DFT results

According to DD-r2SCAN, the point defect Co_Al in α-alumina (No. 167) (ground-state structure at each charge state q) (remark: not checked against measurements) has a transition level above valence band (0/-1) of 3.83 eV, a pressure coefficient of the transition level's height above the valence band (0/-1) of 33 meV/GPa and a pressure coefficient of the transition level's depth below the conduction band (0/-1) of 17 meV/GPa. According to RPBE + transition-state theory with r2SCAN vibrations, an adsorbed silicon atom on the Hf/Si-terminated (001) facet of HfSi2 in the C49 structure (non-reconstructed surface) (remark: the same calculation in r2SCAN missed its lab check on pure metals' adatoms; this ideal face wouldn't be stable in equilibrium) has a log10 of the defect's own diffusion coefficient in cm²/s at 300 °C (along [100]) of -6.7. At the ωB97M-V without VV10//ωB97X-D3(BJ) level, gaseous GaCl(NH2)2 (name: diamidochlorogallium) (remark: not checked against measurements) shows a mean static electronic polarizability of 8.85 Å³. At the rev-vdW-DF2//r2SCAN+rVV10 level, the reaction C7H5O* + H2 → benzaldehyde + H* at a full inhibitor layer of benzaldehyde (bound by benzaldehyde → C7H5O* + ½ H2; 2.0 per nm²) on W(110) (clean surface) (1.48 nm² supercell) (remark: r2SCAN+rVV10 missed its lab check on layers' densities and losses) shows a reaction energy (from the separated reactants to the adsorbed products) of -0.92 eV, a reaction energy (from the separated reactants to the separated products) of 3.33 eV and a desorption energy of the gaseous product of 4.25 eV. According to DFT-r2SCAN, a Zn atom (bonded to 4 O; 2.45 Å from the defect) at interstitial H (charge +1; as a hydroxyl; nearest metals Zn at 2.4 Å, Zn at 2.6 Å, Zn at 2.6 Å, Zn at 2.6 Å and Zn at 2.7 Å) in amorphous gallium zinc oxide with an atomic Ga:Zn ratio of 1:5 (remark: such values missed their lab check; a learned potential made the glass) has a quadrupole coupling C_Q of ⁶⁷Zn of -11.4 MHz and a field-gradient asymmetry η of 0.59. According to DFT-r2SCAN, zinc blende GaN (stress-free) has a lattice constant a of 4.499 Å. According to rev-vdW-DF2, SiH3N(CH3)2 adsorbed on the Si-terminated CoSi2(111) surface has a zero-point energy change on adsorption of 0.06 eV, a net Bader charge on the adsorbate of -0.05 e, a work function change on adsorption (one adsorbate per 1.12 nm²) of -1.12 eV and a highest harmonic wavenumber of the adsorbate of 3029 cm-1. According to DFT-r2SCAN, interstitial C near the interfaces of SiO2 on 4H-SiC(0001) and (000-1) (0.7 Å into the 4H-SiC from interface 2, the C face, (000-1), of 4H-SiC against SiO2, bonded to 1 C + 3 Si at charge +2, bonded to 1 C + 1 H + 2 Si at charge -2) (remark: one site in one model; shallow levels aren't counted; the defect moves or rebonds away from this site; its depth differs with its charge) has a stable charge with the Fermi level at the VBM of 4H-SiC of 2 e and a stable charge with the Fermi level at the CBM of 4H-SiC of -1 e. According to rev-vdW-DF2, the surface reaction Rh(cyclo[CCHCHCHCH])(ads) → Rh(ads) + cyclo[CCHCHCHCH](ads) on RhAl(110) (Al/Rh termination) (remark: this method missed its lab check; the saddle has no imaginary mode on a rigid slab) has an activation barrier from the adsorbed reactant of 0.68 eV. At the DFT-HSE06 level, the point defect Zn_i in Si (silicon) (charge +1, spin 1/2, about Td symmetry, nucleus: Si with 4 Si at 2.35 to 2.36 Å, 4.54 Å from the atom with the most spin, mean of 12 alike) (remark: probably depends on the cell's size; the isotropic part lacks core polarization) shows a principal ²⁹Si hyperfine value (smallest in size) of -2.06 MHz, a principal ²⁹Si hyperfine value (middle in size) of -2.18 MHz and a principal ²⁹Si hyperfine value (largest in size) of -4.93 MHz. According to DFT-PBEsol, polar orthorhombic (Pca21) HfO2 ((011) orientation, +1% biaxial strain, uniform P reversal, polar ↔ spacer layer exchange) (remark: the same calculation in r2SCAN+rVV10 missed its lab check; real films switch at far lower fields) has an intrinsic coercive field from the path's steepest slope (forward) of 17.7 MV/cm and an intrinsic coercive field from the path's steepest slope (backward) of 17.2 MV/cm. At the ωB97M-V//ωB97X-D3(BJ) level, the gas-phase dissociation ReO3(OMe)⁺ → ReO3⁺ + OCH3 (remark: not checked against measurements) shows a dissociation energy at 0 K of 3.62 eV. At the DFT-r2SCAN level, a Ga atom (neighbours O at 1.81, 1.86 and 1.88 Å; H at 1.58 Å; nearest metal Ga at 3.17 Å; 1.58 Å from the defect) at an O vacancy holding one H (charge +1; as H on metal; the missing O was bonded to 1 In, 1 Ga and 1 Zn; nearest metals Ga at 1.8 Å, Zn at 2.1 Å, In at 2.4 Å, Zn at 3.0 Å and Ga at 3.5 Å) in InGaZnO4 (amorphous) (remark: not checked against measurements; a learned potential made the glass; includes a lasting rearrangement of the glass; without the cell's charged background, about 0.2 eV higher per unit of positive charge; with the core hole its sign may differ) shows an initial-state Ga 1s binding-energy shift (relative to its element's mean in the defect-free film) of 0.46 eV and an initial-state Ga 1s binding-energy shift (relative to the same atom without the defect) of 0.37 eV. According to RPBE-D3//r2SCAN+rVV10, adsorbed BBr3 on alpha-cristobalite SiO2(101), 4.9 single SiOH/nm² (non-dissociative adsorption, θ = 0.61 nm⁻²) (remark: the same calculation in r2SCAN+rVV10 missed its lab check) has an adsorption energy (negative if bound) of -0.53 eV. At the PBE0-D3(BJ)//ωB97X-D3(BJ) level, WH2F2⁻ formation by electron attachment to gas-phase WH2F3 with loss of a neutral fluorine atom (remark: not checked against measurements; a ground state's spin is unsure) shows a thermochemical threshold energy at 0 K of 3.76 eV. According to harmonic transition-state theory on r2SCAN+rVV10//rev-vdW-DF2, the Al(C2H5)3 + TiI4 → Al(C2H5)3I + TiI3 reaction with all species adsorbed on Al-terminated Al3Ti(110) (remark: the same calculation in rev-vdW-DF2 missed its lab check on barriers; may include the slab's own magnetism; only an estimate, as no saddle converged; a reactant or product has no intact minimum) has a log10 of the backward rate constant in s⁻¹ (300 °C, per site at unit coverages) of 7.5. At the r2SCAN-D4//ωB97X-D3(BJ) level, the gas-phase dissociative ionization e⁻ + Si(allyl)Me3 → Si(allyl)Me2⁺ + CH3 + 2 e⁻ (remark: not checked against measurements) shows a thermochemical threshold energy at 0 K of 9.50 eV. At the r2SCAN+rVV10//rev-vdW-DF2 level, the reaction Rh(acac)* + H* → Rh* + Hacac* on Rh(211) (Hacac: acetylacetone (enol), acac: acetylacetonate) (remark: the same calculation in rev-vdW-DF2 missed its lab check; the saddle is only one stage's, and another may be higher; DFT didn't follow the whole path; the slab's lower magnetic state isn't used) shows an activation barrier from the separately adsorbed reactants of 1.16 eV. According to r2SCAN+rVV10//rev-vdW-DF2, the reaction Al(acac)(CH3)2* → Al(acac)(CH3)* + CH3* on Al-terminated θ-CuAl2(001) (acac: acetylacetonate) (remark: this method puts whole depositions too far uphill) has a reaction energy (each species adsorbed separately) of -0.19 eV. At the ωB97M-V/SMD//B3LYP-D4 level, phosphorus–oxygen bond rupture in a cluster model of P2O5–SiO2 glass, PO(OH)2-OPO(OH)2, on reaction with the OH⁻ anion in aqueous media (dissociative mechanism, 3 additional explicit waters, etchant concentration 1 mol/L) (remark: this method missed its lab check) shows a Gibbs energy of the reactant complex relative to the separated reactants (25 °C) of -115.8 kJ/mol, a Gibbs energy of the intermediate relative to the separated reactants (with the bond broken and nothing in its place, 25 °C) of -4.9 kJ/mol and a Gibbs energy of the product complex relative to the separated reactants (25 °C) of -143.9 kJ/mol. According to ωB97M(2)//PBE0-D3(BJ), the gas-phase reaction SiCpCl3 → SiCl3 + Cp (remark: not checked against measurements) has a bond dissociation enthalpy at 298 K of 326.2 kJ/mol. According to rev-vdW-DF2, CCO* → CO* + C* on Co(0001) (remark: this method missed its lab check) has an activation barrier from the adsorbed reactant of 0.66 eV. According to RPBE, Ru_6/θ-TaN(0001) with 1 ML NH occupying the next N sites (lowest-energy isomer identified, without surface reaction) (remark: the same calculation in r2SCAN+rVV10 missed its lab check; rests on an intact structure that is metastable against reacting with the surface; an idealized termination) has a binding energy per atom against isolated adatoms (positive if bound) of 1.66 eV, an energy per atom relative to the bulk metal of 2.51 eV, a binding energy per atom against free atoms (positive if bound) of 3.47 eV, an energy to split into adsorbed clusters of 4 and 2 atoms of 3.86 eV and an energy to split into adsorbed clusters of 3 and 3 atoms of 4.28 eV. According to DFT-HSE06, F on Se's site in free-standing monolayer 1T-PtSe2 (remark: such sites, shapes and spins missed their lab check) has a distance from the F atom to its nearest neighbour, Pt (charge -1) of 2.02 Å and a Bader charge of the F atom (charge -1) of -0.69 e.